RPBE//r2SCAN+rVV10 run on (111) surface of germanium with every outermost atom terminated by a single hydrogen atom, etch step (*Ge)SiCl3 → *GeCl + SiCl2(g) (SiCl2 leaving), 1.25 nm² cell (remark: r2SCAN+rVV10 missed its lab check on barriers; the saddle covers only part of the step) finished: forward barrier height ΔE‡ = 1.74 eV, overall activation barrier including desorption (largest uphill energy difference from any state to a later one) = 1.74 eV
HSE06-D3(BJ)//r2SCAN+rVV10 with a ωB97M-V cluster correction run on amorphous SiO2 with 4.1 F per nm², etch step (*O)2SiF2 + ClF3(g) → (*O)SiF3 + *OClF2 (ClF3 breaking the Si-O back bond; once the site has reacted with 1 HF), at the Si that starts bonded to F at 1.56, F at 1.57, O at 1.60 and O at 1.60 Å, whose 1.60 Å bond breaks, 1.45 nm² cell (remark: r2SCAN+rVV10 missed its lab check on barriers; a lower path may exist; one patch of a glass that a learned potential made; one site of one small amorphous model; the surface is metastable, as it has a lower form) finished: activation energy from the adsorbed state = 0.81 eV, ETS (relative to separated reactants) = 0.51 eV, Ea,rev = 0.78 eV, effective activation energy Ea,eff (greatest rise from any state to any later state) = 0.81 eV